Simulation summary

near-interfacial V_O in an amorphous Al₂O₃/SiO₂ bilayer, both layers amorphous, 2.1 Å into the amorphous Al2O3 from interface 1, total charge +2, reaction: H in the O vacancy + H on a nearby anion → the vacancy + H2
functional: r2SCAN + transition-state theory with a kT/h prefactor
remark: one path at one site in one model; an end point may not be fully relaxed; may include a change elsewhere in the stack; the reactants have a lower arrangement; not checked against measurements
log10 of the zero-point-corrected forward rate per second (at 125 °C): 2.3
log10 of the zero-point-corrected forward rate per second (at 400 °C): 6.9

As DB with one Al, one Ga and one In back bond near the Al₂O₃/As-terminated In₀.₅Ga₀.₅As(001) interface, 1.1 Å into the In0.5Ga0.5As from interface 1, the upper As-terminated (001) face of In0.5Ga0.5As against Al2O3, total charge 0, reaction: As-H + H′2 → As-H′ + HH′
functional: RPBE + transition-state theory with a kT/h prefactor
remark: one path at one site in one model; an end point may not be fully relaxed; more than one step, with one saddle converged; not checked against measurements
log10 of the zero-point-corrected forward rate per second (at 125 °C): 7.3
log10 of the zero-point-corrected forward rate per second (at 400 °C): 9.8

vacant O site near the interface of SiO₂ on both polar faces of Al₀.₂₅Ga₀.₇₅N, 5.9 Å into the amorphous SiO2 from interface 1, the metal face, (0001), of Al0.25Ga0.75N against SiO2, total charge 0, reaction: among the atoms of Si-Si + H2, a step that breaks H-H and forms Si-H and Si-H
functional: r2SCAN + transition-state theory with a kT/h prefactor
remark: one path at one site in one model; a more direct path may be much lower; may include a change elsewhere in the stack; the reactants have a lower arrangement; not checked against measurements
log10 of the zero-point-corrected forward rate per second (at 125 °C): -6.6
log10 of the zero-point-corrected forward rate per second (at 400 °C): 1.6

Si dangling bond back-bonded to two N and one O near the Si₄O₅N₂/Si(001) interface, 1.9 Å into the amorphous Si4O5N2 from interface 1, total charge 0, reaction: Si-H + H2S → Si-SH + H2
functional: HISS + transition-state theory with a kT/h prefactor
remark: one path at one site in one model; an end point may not be fully relaxed; not checked against measurements
log10 of the zero-point-corrected forward rate per second (at 125 °C): -17.8
log10 of the zero-point-corrected forward rate per second (at 400 °C): -5.0

Ge dangling bond backed by two Si and one Ge near the interface of SiO₂ on relaxed Si₀.₅Ge₀.₅(001), 0.5 Å into the Si0.5Ge0.5 from interface 2, total charge 0, reaction: Ge-H + HCl → Ge-Cl + H2
functional: HSE06 + transition-state theory with a kT/h prefactor
remark: one path at one site in one model; the start differs between HSE06 and r2SCAN; not checked against measurements
log10 of the zero-point-corrected forward rate per second (at 125 °C): -4.3
log10 of the zero-point-corrected forward rate per second (at 400 °C): 2.9

oxygen vacancy near the a-HfO₂/a-SiO₂ interface (model 2), 1.2 Å into the amorphous SiO2 from interface 1, total charge 0, reaction: Si-Si + HF → Si-F + H-Si
functional: HISS + transition-state theory with a kT/h prefactor
remark: one path at one site in one model; an end point may not be fully relaxed; may include a change elsewhere in the stack; the reactants have a lower arrangement; not checked against measurements
log10 of the zero-point-corrected forward rate per second (at 125 °C): -7.8
log10 of the zero-point-corrected forward rate per second (at 400 °C): 0.9

V_O near the Al₂O₃/Al₀.₂₅Ga₀.₇₅N(0001) interface, 2.7 Å into the amorphous Al2O3 from interface 1, the Ga face, (0001), of Al0.25Ga0.75N against Al2O3, total charge +2, reaction: H in the O vacancy + H on a nearby anion → the vacancy + H2
functional: HISS + transition-state theory with a kT/h prefactor
remark: one path at one site in one model; not checked against measurements
log10 of the zero-point-corrected forward rate per second (at 125 °C): -1.4
log10 of the zero-point-corrected forward rate per second (at 400 °C): 4.7

intact Si–O bond near the amorphous Y₂O₃/amorphous SiO₂ interface, 0.7 Å into the amorphous SiO2 from interface 1, total charge 0, reaction: among the atoms of Si-O + a free H atom, a step that breaks Y-O, Y-O and Si-O and forms Y-O, Y-O, Y-O and O-H
functional: RPBE + transition-state theory with a kT/h prefactor
remark: one path at one site in one model; a more direct path may be much lower; an end point may not be fully relaxed; may include a change elsewhere in the stack; not checked against measurements
log10 of the zero-point-corrected forward rate per second (at 125 °C): 3.2
log10 of the zero-point-corrected forward rate per second (at 400 °C): 7.4
log10 of the zero-point-corrected reverse rate per second (at 125 °C): -1.7
log10 of the zero-point-corrected reverse rate per second (at 400 °C): 4.5

O dangling bond (backed by one Al and one H) near the interface of amorphous Al2O3 on monolayer WSe2, 0.9 Å into the amorphous Al2O3 from interface 2, total charge 0, reaction: O-H + H′2 → O-H′ + HH′
functional: RPBE + transition-state theory with a kT/h prefactor
remark: one path at one site in one model; an end point may not be fully relaxed; not checked against measurements
log10 of the zero-point-corrected forward rate per second (at 125 °C): -5.6
log10 of the zero-point-corrected forward rate per second (at 400 °C): 2.2
log10 of the zero-point-corrected reverse rate per second (at 125 °C): -5.5
log10 of the zero-point-corrected reverse rate per second (at 400 °C): 2.3

regular Si-O bond in the near-interface region of SiO₂ on the polar surfaces of the 4H polytype of SiC (model 3), 0.2 Å into the amorphous SiO2 from interface 1, the Si face, (0001), of 4H-SiC against SiO2, total charge 0, reaction: Si-O + HF → Si-F + H-O
functional: HSE06 + transition-state theory with a kT/h prefactor
remark: one path at one site in one model; not checked against measurements
log10 of the zero-point-corrected forward rate per second (at 125 °C): 2.8
log10 of the zero-point-corrected forward rate per second (at 400 °C): 7.1
log10 of the zero-point-corrected reverse rate per second (at 125 °C): -7.5
log10 of the zero-point-corrected reverse rate per second (at 400 °C): 1.1

a Ge dangling bond (backed by two Ge and one Si) near the interface of SiO2 on relaxed Si0.25Ge0.75(001), 0.5 Å into the Si0.25Ge0.75 from interface 2, total charge 0, reaction: Ge• + HF → Ge-F + H
functional: HISS + transition-state theory with a kT/h prefactor
remark: one path at one site in one model; a route with other bond changes is lower; not checked against measurements
log10 of the zero-point-corrected forward rate per second (at 125 °C): -10.8
log10 of the zero-point-corrected forward rate per second (at 400 °C): -0.9
log10 of the zero-point-corrected reverse rate per second (at 125 °C): 4.2
log10 of the zero-point-corrected reverse rate per second (at 400 °C): 8.0

O dangling bond singly back-bonded to Ge near the interface of GeO₂ on an Ge(110) substrate, 1.8 Å into the amorphous GeO2 from interface 1, total charge 0, reaction: O-H → bare O + H in a nearby bond
functional: r2SCAN + transition-state theory with a kT/h prefactor
remark: one path at one site in one model; not checked against measurements
log10 of the zero-point-corrected forward rate per second (at 125 °C): -21.2
log10 of the zero-point-corrected forward rate per second (at 400 °C): -7.0
log10 of the zero-point-corrected reverse rate per second (at 125 °C): 3.3
log10 of the zero-point-corrected reverse rate per second (at 400 °C): 7.5